{"compound": "diamond-cubic germanium", "space_group": "Fd3̄m, No. 227", "system": "substitutional sulfur paired with substitutional phosphorus, at the measured lattice, charge +1, atom: S with 3 Ge at 2.37 Å, part of the defect", "method": "r2SCAN", "Bader charge of S (ground state) [e]": -0.79}
{"compound": "NbI₅ on NbSi₂(101̄2) with Si termination and an H precoverage of 9.8 per nm²", "system": "in-plane cell area 1.53 nm²", "method": "r²SCAN+rVV10//rev-vdW-DF2", "remark": "the same calculation in rev-vdW-DF2 missed its lab check on clean surfaces; the surface itself rearranges; the layer rearranges into a higher form than its reference, and a lower one may exist; an adsorbed state may be short-lived; it may split as it lands", "change in adsorption energy from the clean surface (positive if weaker) [eV]": 1.44}
{"compound": "AlAs(110) slab, otherwise clean", "system": "reaction Cl* + H* → HCl(g) (recombinative desorption) at two bonded surface atoms (Al-Cl and As-H), in-plane supercell area of 1.36 nm²", "method": "HSE06-D3(BJ)//r²SCAN+rVV10", "remark": "r2SCAN+rVV10 missed its lab check on barriers", "activation barrier [eV]": 1.57, "reverse barrier (from the adsorbed products) [eV]": 0.21, "overall barrier (largest rise from any state to a later one, desorption included) [eV]": 1.83}
{"compound": "amorphous In-Ga mixed oxide with a molar In-to-Ga ratio of 1:2", "system": "O atom (bonded to 3 Ga; 3.34 Å from the defect) at an O vacancy (charge +2; the missing O was bonded to 3 Ga; nearest metals Ga at 1.9 Å, Ga at 2.2 Å, Ga at 2.6 Å, In at 2.8 Å and Ga at 3.1 Å)", "method": "r2SCAN", "remark": "not checked against measurements; a learned potential made the glass; includes a lasting rearrangement of the glass; without the cell's charged background, about 0.2 eV higher per unit of positive charge; with the core hole its sign may differ", "initial-state O 1s binding-energy shift (relative to its element's mean in the defect-free film) [eV]": -0.08, "initial-state O 1s binding-energy shift (relative to the same atom without the defect) [eV]": -0.45}
{"compound": "otherwise H-covered diamond(111)", "system": "reaction NH2* → NH* + H* (decomposition of an adsorbed fragment; the group's H moves to a surface C atom that is two bonds from its site) at two neighbouring top atoms (C-NH2 and bare C), in-plane supercell area of 0.88 nm²", "method": "RPBE//r²SCAN+rVV10", "remark": "r2SCAN+rVV10 missed its lab check on barriers", "activation barrier [eV]": 1.24, "reverse barrier [eV]": 1.18}
{"compound": "MoBr₄(g) + 12 SiHCl₃(g) → MoSi₂(s) + 4 SiBrCl₃(g) + 6 SiCl₄(g) + 6 H₂(g)", "method": "RPBE//rev-vdW-DF2", "remark": "this method missed its lab check, putting depositions too far uphill", "electronic reaction energy [eV]": -2.02, "reaction free energy with each gas at 1 bar (200 °C) [eV]": -2.86, "reaction free energy with each gas at 1 bar (300 °C) [eV]": -2.99, "reaction free energy with each gas at 1 bar (400 °C) [eV]": -3.12}
{"compound": "an O vacancy near the interface of Al2O3/SiO2 on Si(001)", "system": "2.2 Å into the amorphous SiO2 from interface 3, the second interface of SiO2 with Al2O3, at a site bonded to 1 Al + 1 Si", "method": "HISS", "remark": "one site in one model; shallow levels aren't counted", "stable charge across the gap of Si [e]": 0.00}
{"compound": "vapor-phase conversion of TaH₂(CH₃)Cl₂ and BH₃ into TaH₃Cl₂ and BH₂CH₃ by exchange of ligands", "method": "CCSD(T)//ωB97X-D3(BJ)", "remark": "not checked against measurements", "reaction enthalpy at 298 K [kJ/mol]": -16.5}
{"compound": "non-crystalline In–Ga–Zn oxide with [In]:[Ga]:[Zn] = 1:4:1", "system": "O atom (bonded to 1 In, 1 Ga and 1 Zn; 2.89 Å from the defect) at an O vacancy (charge 0; the missing O was bonded to 1 In, 1 Ga and 2 Zn; nearest metals Zn at 1.7 Å, In at 1.7 Å, Zn at 1.8 Å, Ga at 2.4 Å and Ga at 3.6 Å)", "method": "r2SCAN", "remark": "such values missed their lab check; a learned potential made the glass", "quadrupole coupling C_Q of ¹⁷O [MHz]": 4.19, "field-gradient asymmetry η": 0.74}
{"compound": "diffusion of subsurface H toward the Ru(101̄0) surface", "system": "H coverage 14.4 atoms/nm² (10 per cell), most weakly bound atom moving from its most stable subsurface site (depth ≤ 2.15 Å) to its most stable surface site, the rest staying adsorbed", "method": "RPBE on rescaled rev-vdW-DF2 geometries", "remark": "not checked against measurements; the saddle leads to a state with another adatom moved", "overall barrier (without zero-point energy) [eV]": 0.37}
{"compound": "free-standing Janus MoSSe ML (2H) containing F at one S site", "method": "rev-vdW-DF2", "most stable charge with Fermi level in mid gap [e]": 1}
{"compound": "wurtzite Al₀.₆₇Sc₀.₃₃N alloyed with Y at 16.7% of the cation sites", "system": "film orientation (0001), biaxial strain +2%, one Al₂₄Sc₁₆Y₈N₄₈ SQS, switching path: uniform, via layered hexagonal", "method": "LDA", "remark": "the same calculation in r2SCAN+rVV10 missed its lab check; real films switch at far lower fields", "intrinsic coercive field from the path's steepest slope (forward) [MV/cm]": 8.3, "intrinsic coercive field from the path's steepest slope (backward) [MV/cm]": 8.2}
{"compound": "amorphous GeS2", "system": "one Xe atom, at one cell's lowest site, centred 3.71 Å from the nearest atom of the undisturbed glass, closest contact Xe to S 3.74 Å, at rest", "method": "r²SCAN+rVV10", "remark": "a learned potential made the glass", "harmonic wavenumber of the guest with the glass held still (highest mode) [cm-1]": 40, "harmonic wavenumber of the guest with the glass held still (2nd highest mode) [cm-1]": 30, "harmonic wavenumber of the guest with the glass held still (3rd highest mode) [cm-1]": 20}
{"compound": "4H-silicon carbide", "space_group": "P6₃mc, No. 186", "system": "interstitial hydrogen atom paired with a titanium atom occupying a silicon lattice site, 4H polytype, charge 0, spin 1/2, on the quasi-cubic site of Si, about Cs symmetry, nucleus: Si with 4 C at 1.88 to 1.91 Å, 3.39 Å from the atom with the most spin", "method": "HSE06", "remark": "this charge is never the stable one; the isotropic part lacks core polarization", "principal ²⁹Si hyperfine value (smallest in size) [MHz]": -13.8, "principal ²⁹Si hyperfine value (middle in size) [MHz]": -13.9, "principal ²⁹Si hyperfine value (largest in size) [MHz]": -16.7}
{"compound": "Al substituting for In, with F added, near the a-HfO₂/a-In₂O₃ interface", "system": "depth in a-In₂O₃ = 6.7 Å, relative to interface 1", "method": "HSE06", "remark": "one site in one model", "net spin moment (charge state +1) [μB]": 0.00}
{"compound": "Si–H bond breaking in the silicon cluster model Si(SiH₃)₂F–H by the OH⁻ anion and N(CH₃)₄⁺ cation in aqueous solution", "system": "3 extra explicit H2O, [preassociated etchant] = 1 M, associative mechanism", "method": "ωB97M-V/SMD//B3LYP-D4", "remark": "this method missed its lab check", "gas-phase electronic part of the Gibbs energy barrier at 25 °C [kJ/mol]": 74.0, "continuum solvation part of the Gibbs energy barrier at 25 °C [kJ/mol]": -8.1, "zero-point part of the Gibbs energy barrier at 25 °C [kJ/mol]": -14.6, "thermal enthalpy part of the Gibbs energy barrier at 25 °C [kJ/mol]": -3.2, "entropic (-TΔS) part of the Gibbs energy barrier at 25 °C [kJ/mol]": 5.0}
{"compound": "hydroxylated (1̄11) face of monoclinic-phase HfO₂ with singly coordinated OH at 2.3 nm⁻² and bridging OH at 2.3 nm⁻²", "system": "band of the Hf-O stretch of OH bonded to Hf and In (mixed with the symmetric In-C stretch of CH3 bonded to In; In-O stretch of OH bonded to Hf and In; one mode per cell) at the reacting site after the step O-H* + InMe3 → O-InMe2* + CH4, in-plane cell area of 1.3 nm²", "method": "PBEsol", "remark": "not checked against measurements; another conformer than in r2SCAN+rVV10; noisy force constants; the product may have lower forms; less sure, as it couples to atoms that were held; rough, from few k-points", "infrared intensity (per cell, summed over both in-plane directions) [km/mol]": 78}
{"compound": "otherwise hydrogen-covered InN(0001) surface", "system": "reaction CH3* + H* → CH2* + H2(g) (elimination from an adsorbed fragment; the group's H leaves with the other site's H) at two neighbouring top atoms (In-CH3 and In-H), H on 3 of every 4 surface atoms, 1.30 nm² slab cell", "method": "rev-vdW-DF2//r²SCAN+rVV10", "remark": "not checked against measurements", "activation barrier [eV]": 2.11, "reverse barrier (from the adsorbed products) [eV]": 0.77}
{"compound": "amorphous In-Zn oxide (In:Zn = 1:3)", "system": "Zn atom (bonded to 4 O; 3.17 Å from the defect) at interstitial H (charge -1; as a hydroxyl; nearest metals Zn at 2.5 Å, Zn at 2.6 Å, Zn at 2.7 Å, Zn at 2.7 Å and In at 2.9 Å)", "method": "r2SCAN", "remark": "such values missed their lab check; a learned potential made the glass; it may ionize in a larger cell; metals trap two of the electrons, and in HSE06 such forms are almost never as stable as charge +1; includes a lasting rearrangement of the glass", "quadrupole coupling C_Q of ⁶⁷Zn [MHz]": 14.6, "field-gradient asymmetry η": 0.54}
{"compound": "aqueous half-reaction [TiOF(H2O)4]⁺ + e⁻ ⇌ [TiF(OH)2(H2O)3]", "method": "ωB97M-V/SMD//B3LYP-D4 with no outer waters and a literature proton hydration energy", "remark": "this method missed its lab check; the method's mean absolute error on like measurements is 0.49 V", "standard reduction potential vs SHE [V]": -0.21}
{"compound": "an As vacancy with added S near the interface of Al2O3 on As-terminated In0.5Ga0.5As(001)", "system": "1.1 Å into the In0.5Ga0.5As from interface 1, the upper As-terminated (001) face of In0.5Ga0.5As against Al2O3", "method": "r2SCAN", "remark": "one site in one model; not checked against measurements", "passivation reaction energy (negative if exothermic) exchanging atoms with orthorhombic S8 (Fermi level at mid-gap of In0.5Ga0.5As) [eV]": -2.49, "passivation reaction energy (negative if exothermic) from H2S, releasing H2 (Fermi level at mid-gap of In0.5Ga0.5As) [eV]": -2.21}
{"compound": "adsorbed Al(CH₃)₂Cl on IrAl(110) (mixed Al/Ir termination, CH₃ precoverage 7.8 nm⁻²)", "system": "in-plane cell area 1.02 nm²", "method": "rev-vdW-DF2", "net Bader charge on the adsorbate [e]": 0.00, "work function change on adsorption [eV]": 0.32, "highest harmonic wavenumber of the adsorbate [cm-1]": 3019}
{"compound": "rhombohedral yttrium oxyfluoride", "system": "interstitial platinum atom", "method": "r2SCAN", "remark": "the spin is unsure; a lower state may be missing", "unpaired electrons (charge +4)": 0.0, "unpaired electrons (charge +3)": 1, "unpaired electrons (charge +2)": 0.0, "unpaired electrons (charge 0)": 0.0, "local moment on the Pt atom (charge +3, in its PAW sphere) [μB]": 0.51}
{"compound": "vapor-phase conversion of WHF₅ and SiH₄ into WH₂F₄ and SiH₃F by exchange of ligands", "method": "PBE0-D3(BJ)//ωB97X-D3(BJ)", "remark": "not checked against measurements", "activation enthalpy at 298 K (from separated reactants, singlet path) [kJ/mol]": 20.5}
{"compound": "SiCl₄ on Mo₃Si(110) with Si termination and an Mo precoverage of 17.7 per nm²", "system": "in-plane cell area 1.35 nm²", "method": "RPBE//rev-vdW-DF2", "remark": "the same calculation in rev-vdW-DF2 missed its lab check on clean surfaces; an adsorbed state may be short-lived; it may split as it lands; it binds differently on the clean surface", "change in adsorption energy from the clean surface (positive if weaker) [eV]": -0.30}
{"compound": "gas-phase ion-pair formation e⁻ + CoFCl(tmeda) → CoCl(tmeda)⁺ + F⁻ + e⁻", "system": "tmeda: tetramethylethylenediamine", "method": "B2GP-PLYP-D3(BJ)//ωB97X-D3(BJ)", "remark": "not checked against measurements", "thermochemical threshold energy at 0 K [eV]": 7.24}
{"compound": "surface step AlH(CH₃)₂Cl* + Cu* → Al(CH₃)₂Cl* + CuH* on the Al/Cu-terminated (001) surface of η2-CuAl, indexed with axes b < c < a", "method": "harmonic transition-state theory on optB88-vdW//rev-vdW-DF2", "remark": "the same calculation in rev-vdW-DF2 missed its lab check on barriers; the saddle is only one stage's, and another may be higher; DFT didn't follow the whole path", "log10 of the forward rate constant in s⁻¹ (200 °C, per site at unit coverages)": 5.4, "log10 of the forward rate constant in s⁻¹ (300 °C, per site at unit coverages)": 6.6, "log10 of the forward rate constant in s⁻¹ (400 °C, per site at unit coverages)": 7.5, "log10 of the backward rate constant in s⁻¹ (300 °C, per site at unit coverages)": 4.4}
{"compound": "α-alumina", "system": "zirconium atom occupying an aluminum lattice site paired with a magnesium atom occupying an aluminum lattice site, ground-state structure at each charge state q", "method": "DD-r²SCAN", "remark": "not checked against measurements", "transition level above valence band (+1/0) [eV]": 1.33, "pressure coefficient of the transition level's height above the valence band (+1/0) [meV/GPa]": -8, "pressure coefficient of the transition level's depth below the conduction band (+1/0) [meV/GPa]": 59}
{"compound": "single Pb atom adsorbed on the H-passivated Si(100)-2×1 surface with one H per dimer atom", "method": "HSE06+D3(BJ)//r²SCAN+rVV10", "remark": "the same calculation in r2SCAN+rVV10 missed its lab check on metal adatoms", "adsorption energy from the free atom (negative if bound) [eV]": -2.116}
{"compound": "single Au adatom on a MoSe₂ monolayer", "method": "rev-vdW-DF2", "remark": "the same calculation in r2SCAN+rVV10 missed its lab check on metal adatoms", "adsorption energy from the free atom (negative if bound) [eV]": -0.943}
{"compound": "amorphous In-Ga mixed oxide with a molar In-to-Ga ratio of 1:5", "system": "O atom (neighbours Ga at 1.82 Å (which has 5 O), Ga at 1.89 Å (5 O), Ga at 1.92 Å (5 O)), pristine structure from quench run 7, 1 eV line broadening, absolute energy scale set by the measured peak of ZnO", "method": "r²SCAN with a full core hole", "remark": "not checked against measurements; a learned potential made the glass", "peak cross-section of the O K-edge absorption (1st of 3 peaks) [Mb]": 0.87, "peak cross-section of the O K-edge absorption (2nd of 3 peaks) [Mb]": 0.88, "peak cross-section of the O K-edge absorption (3rd of 3 peaks) [Mb]": 0.85}
{"compound": "wurtzite AlN", "space_group": "P63mc", "system": "Mo on Al's site, net spin 4 μB at charge -1 and 5 μB at charge -2", "method": "HSE06", "mass-weighted displacement ΔQ between the charge states (-1/-2) [amu^½ Å]": 3.23, "largest displacement of an atom between the charge states (-1/-2) [Å]": 0.30}